Computed values

Compound  Space group  Case  Functional  Remark  Defect formation energy [eV]
SiSn  Pmm2, no. 25  neutral silicon-site vacancy (site 3 of 6), supercell of 24 atoms, under silicon-rich conditions  r2SCAN+rVV10  doubtful: a label or description may not fit the structure that was computed  0.8
MoNbSeTe3  P3m1, no. 156  neutral fluorine at an interstitial site, 24-atom host supercell, chemical potentials taken from the elemental phases  rVV10  -  -2.5
ZnFe4Ta  F-43m, no. 216  neutral tantalum-site vacancy, 24-atom host supercell, chemical potentials taken from the elemental phases  OFR2  doubtful: it includes the strain energy of another functional's geometry  3.9
TiHfN2  I41/amd, no. 141  neutral nitrogen-site vacancy, 32-atom host supercell, chemical potentials taken from the elemental phases  MACE-MPA-0 (machine-learned potential)  -  3.0
MgHfAl2  P4/mmm  neutral Mg-on-Hf antisite, 32-atom cell, from the pure elements  PBEsol  -  1.4
SnSiGe2  Pm, no. 6  neutral tin-on-germanium antisite (next to 3 Ge and 1 Sn), 32-atom host supercell, chemical potentials taken from the elemental phases  PBEsol  -  0.0
AlIn3As2Sb2  P1, no. 1  neutral aluminum-site vacancy, 32-atom host supercell, chemical potentials taken from the elemental phases  PBEsol  -  2.8
Mg3Y3IrZn2  P31m  neutral Zn vacancy, 27-atom cell, from the pure elements  PBEsol  -  1.0
In3RhIr2Mg3  P-62m, no. 189  neutral boron at an interstitial site, 27-atom host supercell, chemical potentials taken from the elemental phases  r2SCAN  -  -0.8
InGa2Al5N8  Pmm2  neutral Al vacancy (site 4 of 4), 32-atom cell, from the pure elements  HSE06  doubtful: it includes the strain energy of another functional's geometry  9.1
CaLaAsSe  R3m  neutral La-on-Ca antisite, 28-atom cell, from the pure elements  r2SCAN  -  -0.4
CdHgSeTe  P3m1  neutral Cd-on-Hg antisite (next to 4 Te), 48-atom cell, from the pure elements  r2SCAN+D3(BJ)  -  -0.7
GaInMgTe4  I-4, no. 82  neutral gallium-on-indium antisite, 35-atom host supercell, chemical potentials taken from the elemental phases  PET-MAD-S 1.6+D3(BJ) (machine-learned potential)  -  0.2
Rb4HCl2Br  P2/m, no. 10  neutral chlorine-site vacancy (site 1 of 2), 32-atom host supercell, chemical potentials taken from the elemental phases  PET-OMat-S (machine-learned potential)  -  4.6
Ta2ZrHfTe8  P-3m1, no. 164  neutral tellurium interstitial, 36-atom host supercell, chemical potentials taken from the elemental phases  rVV10  doubtful: the cells may differ in a second way, such as a distortion that only some of them made, so their differences needn't come from the stated change  1.7
MgZnBi  -  neutral Mg-on-Bi antisite in a sheet, 24-atom cell, from the pure elements  HSE06  doubtful: it includes the strain energy of another functional's geometry  1.1
SrPd2In  R-3m  neutral Pd vacancy, 32-atom cell, from the pure elements  r2SCAN  doubtful  1.0
NiRuSc2  Fm-3m, no. 225  neutral nickel-on-ruthenium antisite, 32-atom host supercell, chemical potentials taken from the elemental phases  HSE06  doubtful: it includes the strain energy of another functional's geometry  0.7
Hf3Zr3NbN8  R-3m  neutral Hf interstitial, 30-atom cell, from the pure elements  BLYP  doubtful: it includes the strain energy of another functional's geometry  -2.3
Ta10Ge5Si  F222, no. 22  neutral tantalum-site vacancy (11-fold site), 32-atom host supercell, chemical potentials taken from the elemental phases  r2SCAN-L  doubtful: it includes the strain energy of another functional's geometry  2.1
V2HfCaO8  I-4m2, no. 119  neutral vanadium-site vacancy (site 1 of 2), 36-atom host supercell, chemical potentials taken from the elemental phases  PBEsol  -  12.8
Al2Rh2FeMnTi2  P-4m2, no. 115  neutral aluminum-site vacancy, 32-atom host supercell, chemical potentials taken from the elemental phases  r2SCAN+rVV10  doubtful  3.2
Zn6HgTe7  P1, no. 1  neutral zinc-on-tellurium antisite (site 6 of 7), 28-atom host supercell, chemical potentials taken from the elemental phases  PBEsol  -  3.4
Ir2Ti3Si3  Cmcm, no. 63  neutral titanium-on-silicon antisite (next to 2 Ir and 7 Ti), 48-atom host supercell, chemical potentials taken from the elemental phases  HSE06  doubtful: it includes the strain energy of another functional's geometry  2.1